Computed values

r2SCANh predicts that SrSmCoO₄ (strontium samarium cobalt oxide) in I4mm has a density of 7.11 g/cm³ and an energy above competing phases of -3 meV/atom. r2SCAN gives the Ag-Al compound Ag₃Al₅ in R3m a shear modulus of 42 GPa and a Young's modulus of 111 GPa. HSE06 predicts that Zr₂SnO₅ (zirconium tin oxide) in Cmmm has a volume of 14.0 Å³/atom. r2SCAN predicts that AgMg2InTe4 in I-42m (temperature: 300) has a lattice thermal conductivity along c at 300 K by the Boltzmann equation in r2SCAN of 2.66 W/(m K). r2SCAN gives hR24-WB3 in R-3m a spin polarisation of the current, negative for the minority spin of 0.00 %, a lowest plasma frequency of any direction of 3.13 eV, a highest plasma frequency of any direction of 3.36 eV, a resistivity times mean free path of 31.7 10⁻¹⁶ Ω m², a resistivity times mean free path, along the best axis of 30.8 10⁻¹⁶ Ω m² and a resistivity times mean free path, along the worst axis of 32.2 10⁻¹⁶ Ω m². r2SCAN predicts that Cu3In in P63/mmc has a density of 9.18 g/cm³, an energy above competing phases of 21 meV/atom, a cohesive energy of 3.53 eV/atom and a states at Fermi level of 0.32 per eV per atom. r2SCAN predicts that Rb₂IrN₂ (rubidium iridium nitride) in P3̄m1 has a net moment of 0.00 μB/atom. Boltzmann equation in the hybrid HSE06 gives Ga₃AlN₄ (gallium aluminum nitride) in Pmn2₁ (temperature: 300, grain: 50) a mean lattice thermal conductivity at 300 K by the Boltzmann equation in HSE06 of 135.74 W/(m K), a lattice thermal conductivity in its worst direction at 300 K by the Boltzmann equation in HSE06 of 133.32 W/(m K), a ratio of the best direction's lattice thermal conductivity to the worst's at 300 K by the Boltzmann equation in HSE06 of 1.04, a mean width of the phonons, as a share of their frequency, at 300 K by the Boltzmann equation in HSE06 of 0.34 %, a share of the lattice thermal conductivity that is tunnelling between modes at 300 K by the Boltzmann equation in HSE06 of 0.13 % and a mean lattice thermal conductivity in HSE06 at 300 K in grains of 50 nm of 18.0 W/(m K). r2SCAN+rVV10 gives the (311) surface of Co2MnSn in Fm-3m a work function of 4.30 eV. r2SCAN gives BaSrLuBiO₆ in Pc a density of 7.79 g/cm³, an energy above competing phases of 12 meV/atom and a cohesive energy of 5.41 eV/atom. r2SCAN, from the elastic constants gives K₂Ca₄Si₈O₂₁ in P1̄ a longitudinal sound speed of a polycrystal of 6.79 km/s, a shear sound speed of a polycrystal of 3.87 km/s and a Debye temperature from the elastic constants of 532 K. r2SCAN gives V₅AlC₂ (vanadium aluminum carbide) in Immm an energy of formation of -0.44 eV/atom.